Simulation summary

Formula  Symmetry  System  Theory  Remark  Result
V2NbHfC4  R3m, no. 160  B-for-C substitution (B_C) (site 8 of 8), doped with 12.5% boron  r²SCAN-L  -  density of electronic states g(E) within roughly 0.4 eV on either side of the Fermi level 0.425 states/eV per atom
Al2W3NbN6  P1, no. 1  -  r²SCAN+SOC  -  density of electronic states g(E) within roughly 0.4 eV on either side of the Fermi level 0.373 states/eV per atom
Ti4O5  I4/m  -  HSE06  -  density of electronic states g(E) within roughly 0.4 eV on either side of the Fermi level 0.321 states/eV per atom
WTi5  Cmmm, no. 65  -  HISS  -  density of electronic states g(E) within roughly 0.4 eV on either side of the Fermi level 0.703 states/eV per atom
W4TaS9Te  R3m, no. 160  neutral W vacancy (VW) (site 1 of 4), 45-atom supercell  r²SCAN+rVV10  -  density of electronic states g(E) within roughly 0.4 eV on either side of the Fermi level 0.167 states/eV per atom
Al2Mo  Cmcm, no. 63  neutral antisite Al on the Mo sublattice (AlMo), 36-atom supercell  HISS  -  density of electronic states g(E) within roughly 0.4 eV on either side of the Fermi level 0.104 states/eV per atom
La2Pt3Al4Sn  P-4m2  -  HSE06  -  density of electronic states g(E) within roughly 0.4 eV on either side of the Fermi level 0.470 states/eV per atom
L12 Al3Ti  Pm-3m, no. 221  W-for-Ti substitution (WTi), doped with 25% tungsten  r2SCAN  -  density of electronic states g(E) within roughly 0.4 eV on either side of the Fermi level 0.584 states/eV per atom
SnGa4Pd3La2  P-4m2, no. 115  neutral interstitial H atom (H_i), 30-atom supercell  MS1  -  density of electronic states g(E) within roughly 0.4 eV on either side of the Fermi level 0.476 states/eV per atom
Heusler ScPd2In  Fm-3m  Pt substituting for Pd, 1 in 16  optPBE-vdW  -  density of electronic states g(E) within roughly 0.4 eV on either side of the Fermi level 0.550 states/eV per atom
TaNbCSe2  Cm  -  r²SCAN+D3(BJ)-ATM  -  density of electronic states g(E) within roughly 0.4 eV on either side of the Fermi level 0.228 states/eV per atom; mixing energy relative to Nb2CSe2 and Ta2CSe2 in the R-3m structure -3.337 meV/atom
VPt3Te8  P-3m1  -  TASK  -  density of electronic states g(E) within roughly 0.4 eV on either side of the Fermi level 0.405 states/eV per atom; spin polarization around the Fermi energy 44.13 %; highest spin magnetic moment among all atomic sites 2.419 Bohr magnetons
WTi2IrO8  Cmm2  F substituting for O (site 2 of 4), 3.12% F  HISS  -  density of electronic states g(E) within roughly 0.4 eV on either side of the Fermi level 0.128 states/eV per atom
VHf2Te6  P-1, no. 2  In-for-vanadium substitution (In_V), 1 in every 4 substituted  rVV10  -  density of electronic states g(E) within roughly 0.4 eV on either side of the Fermi level 0.468 states/eV per atom; spin polarization around the Fermi energy 38.49 %; M_tot per cell 4.678 Bohr magnetons; highest spin magnetic moment among all atomic sites 1.648 Bohr magnetons
Ag12Zn3Ga  P4/mmm  neutral Zn-on-Ag antisite (site 1 of 5), 32-atom cell  HSE06  -  density of electronic states g(E) within roughly 0.4 eV on either side of the Fermi level 0.268 states/eV per atom
CdPd3  Pm-3m, no. 221  -  PBEsol  -  density of electronic states g(E) within roughly 0.4 eV on either side of the Fermi level 0.863 states/eV per atom
PdPt6V  P4/mmm, no. 123  -  rev-vdW-DF2  -  density of electronic states g(E) within roughly 0.4 eV on either side of the Fermi level 1.087 states/eV per atom
Mo3NbS4Se4  P-6m2, no. 187  -  HSEsol  -  density of electronic states g(E) within roughly 0.4 eV on either side of the Fermi level 0.177 states/eV per atom
CdKFr2F6  I4/m, no. 87  Br-for-F substitution (BrF) (site 1 of 2), 1 in every 18 substituted  r2SCAN  doubtful: the average over energy may be far from the value at the Fermi level itself, and can even change the other way  density of electronic states g(E) within roughly 0.4 eV on either side of the Fermi level 0.646 states/eV per atom
TaTiBa2O6  Fm-3m, no. 225  Mo-for-Ta substitution (MoTa), 1 in every 4 substituted  r²SCAN+rVV10  -  density of electronic states g(E) within roughly 0.4 eV on either side of the Fermi level 0.158 states/eV per atom; highest spin magnetic moment among all atomic sites 1.569 Bohr magnetons
Al3NiCoRh  P4mm, no. 99  Pt-for-Rh substitution (PtRh), 1 in every 4 substituted  r2SCAN  -  density of electronic states g(E) within roughly 0.4 eV on either side of the Fermi level 0.321 states/eV per atom; spin polarization around the Fermi energy 10.69 %; highest spin magnetic moment among all atomic sites 0.894 Bohr magnetons
spinel VMg2O4  -  Cd-for-vanadium substitution (Cd_V), 1 in every 4 substituted  PBEsol  -  density of electronic states g(E) within roughly 0.4 eV on either side of the Fermi level 0.237 states/eV per atom; spin polarization around the Fermi energy 69.18 %; M_tot per cell 1 Bohr magnetons; highest spin magnetic moment among all atomic sites 0.398 Bohr magnetons
Ni2Ba3O6  I4/mmm, no. 139  -  HSE06  -  density of electronic states g(E) within roughly 0.4 eV on either side of the Fermi level 0.228 states/eV per atom; spin polarization around the Fermi energy 79.62 %; highest spin magnetic moment among all atomic sites 1.204 Bohr magnetons
AlTiN2  I-42d, no. 122  Ga-for-Al substitution (GaAl), 1 in every 8 substituted  OFR2  -  density of electronic states g(E) within roughly 0.4 eV on either side of the Fermi level 0.528 states/eV per atom
Nb2PN  P63/mmc, no. 194  -  PBEsol  -  density of electronic states g(E) within roughly 0.4 eV on either side of the Fermi level 0.548 states/eV per atom
Ti2Co2NiSi4  P-3m1  -  LDA  -  density of electronic states g(E) within roughly 0.4 eV on either side of the Fermi level 0.453 states/eV per atom
Ti3S5Te  P3m1, no. 156  -  HSE06+D3(BJ)  -  density of electronic states g(E) within roughly 0.4 eV on either side of the Fermi level 0.256 states/eV per atom
Al4Zr2C5  R-3m  Bi substituting for Zr, 1 in 6  MS-PBEl  -  density of electronic states g(E) within roughly 0.4 eV on either side of the Fermi level 0.206 states/eV per atom
Al2ZnCu4Ti  P4/mmm, no. 123  -  r²SCAN+SOC  -  density of electronic states g(E) within roughly 0.4 eV on either side of the Fermi level 0.378 states/eV per atom
Pd2Co3  P3m1, no. 156  -  LDA  -  density of electronic states g(E) within roughly 0.4 eV on either side of the Fermi level 1.064 states/eV per atom; spin polarization around the Fermi energy -55.82 %; highest spin magnetic moment among all atomic sites 1.859 Bohr magnetons
RuBiPb  Fdd2  -  SOGGA  -  density of electronic states g(E) within roughly 0.4 eV on either side of the Fermi level 0.706 states/eV per atom
In  P63/m, no. 176  -  HSE06  -  density of electronic states g(E) within roughly 0.4 eV on either side of the Fermi level 0.434 states/eV per atom